PBE run on monoclinic HfSnGeSi3N8 [Pm, #6] finished: energy of mixing ΔE_mix (reference states: Sn2GeSi3N8 and Hf2GeSi3N8, both in space group Pm) = 5.207 meV atom⁻¹